Computed values

Task: estimate the PBE+D3(BJ) result for neutral Se_W (site 1 of 3) in ordered WS0.5Se1.5 [P-6m2, no. 187] (36-atom cell, from the pure elements).
Answer: ΔEf 4.9 eV

Task: estimate the PBEsol result for neutral Vac_O (site 1 of 4) in Zn5CdO6 [R3, no. 146] (24-atom cell, from the pure elements).
Answer: ΔEf 4.1 eV

Task: estimate the PET-OMat-S (machine-learned potential) result for neutral Br_Cl in ordered Li3OCl0.5Br0.5 [P4/mmm, no. 123] (40-atom cell, from the pure elements).
Answer: ΔEf 0.7 eV

Task: estimate the PET-OMat-S (machine-learned potential) result for neutral Ga_i in GaScCu2O4 [P-3m1, no. 164] (32-atom cell, from the pure elements).
Answer: ΔEf 2.4 eV

Q: What does PET-MAD-S 1.6 (machine-learned potential) give for neutral Vac_Li (next to 1 Cd, 6 Li and 7 Mg) in ordered LiMg0.75Cd0.25 [R-3m, no. 166] (32-atom cell, from the pure elements)?
A: The ΔEf is 0.8 eV.

Q: What does SevenNet-0 (machine-learned potential) give for neutral Vac_N (next to 1 Hf, 3 Ti and 2 Zr) in Ti3Zr2HfN6 [P1, no. 1] (36-atom cell, from the pure elements)?
A: The ΔEf is 3.0 eV.

Q: What does vdW-DF give for neutral Vac_O (12-fold site) in YLaO3 [P3m1, no. 156] (30-atom cell, from the pure elements) (remark: doubtful: it includes the strain energy of another functional's geometry)?
A: The ΔEf is 6.9 eV.

Q: What does MACE-MPA-0 (machine-learned potential) give for neutral Vac_Rb in FeRbTe2 [C2/c, no. 15] (32-atom cell, from the pure elements)?
A: The ΔEf is 2.2 eV.

Task: estimate the vdW-DF-cx result for a neutral S vacancy (next to 3 Hf) in HfZrS4 [P-3m1] (under +1.5% of biaxial strain in the (0001) plane, 24-atom cell, from the pure elements).
Answer: ΔEf 4.6 eV

Q: What does AM05 give for a neutral Cu vacancy (next to 1 As, 4 Cu and 4 Sb) in Cu4SbAs [P4mm] (24-atom cell, from the pure elements) (remark: doubtful: it includes the strain energy of another functional's geometry)?
A: The ΔEf is 0.2 eV.

Task: estimate the PBEsol result for neutral Vac_P (next to 4 Ga) in Ga2AlP3 [I-4m2, no. 119] (30-atom cell, from the pure elements).
Answer: ΔEf 3.7 eV

Q: What does MACE-MPA-0 (machine-learned potential) give for neutral Vac_Li (site 2 of 2) in ordered LiTa0.5Nb0.5O3 [R3, no. 146] (40-atom cell, from the pure elements)?
A: The ΔEf is 4.1 eV.

Q: What does PBE give for neutral Se_Sn in SnTiS3Se [P3m1, no. 156] (24-atom cell, from the pure elements) (remark: doubtful: it includes the strain energy of another functional's geometry)?
A: The ΔEf is 1.5 eV.

Task: estimate the PBEsol result for neutral Zn_P in ZnK4P2 [R-3m, no. 166] (28-atom cell, from the pure elements) (remark: doubtful: it includes the strain energy of another functional's geometry).
Answer: ΔEf 3.4 eV

Task: estimate the MACE-MPA-0 (machine-learned potential) result for neutral Ga_B (site 4 of 5) in GaB5As6 [Cm, no. 8] (36-atom cell, from the pure elements).
Answer: ΔEf 0.8 eV

Q: What does MACE-MPA-0 (machine-learned potential) give for neutral Vac_Ge (site 2 of 2) in ordered Ge1.5Si1.5N4 [C2, no. 5] (28-atom cell, from the pure elements)?
A: The ΔEf is 8.5 eV.

Task: estimate the PBE result for neutral Vac_La in CuLaOSe [P4/nmm, no. 129] (32-atom cell, from the pure elements) (remark: doubtful: it includes the strain energy of another functional's geometry).
Answer: ΔEf 8.3 eV

Q: What does SevenNet-l3i5 (machine-learned potential) give for a neutral B vacancy in Ga2AlBN4 [Pm] (32-atom cell, from the pure elements)?
A: The ΔEf is 6.2 eV.

Q: What does PBE give for neutral Vac_Cd (site 1 of 3) in ordered Cd0.5Hg0.5Te [Cm, no. 8] (36-atom cell, from the pure elements) (remark: doubtful: it includes the strain energy of another functional's geometry)?
A: The ΔEf is 1.4 eV.

Task: estimate the optB88-vdW result for neutral Vac_As (site 1 of 2) in Sn4As3 [R-3m, no. 166] (28-atom cell, Sn-rich) (remark: doubtful: it includes the strain energy of another functional's geometry).
Answer: ΔEf 0.9 eV

Q: What does PBEsol+D3 give for a neutral Ga-on-As antisite (next to 2 Ga and 2 In) in In2GaAs3 [Cm] (under -1% of biaxial strain in the (001) plane, 30-atom cell, from the pure elements) (remark: doubtful: it includes the strain energy of another functional's geometry)?
A: The ΔEf is 1.7 eV.

Task: estimate the r2SCAN result for a neutral Xe interstitial in wurtzite CdO [P63mc] (36-atom cell, O-rich).
Answer: ΔEf 4.3 eV

Task: estimate the SCAN result for neutral Ca_i in ZnCa2N2 [I4/mmm, no. 139] (25-atom cell, from the pure elements) (remark: doubtful: it includes the strain energy of another functional's geometry).
Answer: ΔEf 2.8 eV

Task: estimate the PBE result for a neutral Ti vacancy in FeTi [Pm-3m] (32-atom cell, Ti-rich) (remark: doubtful: it includes the strain energy of another functional's geometry).
Answer: ΔEf 3.6 eV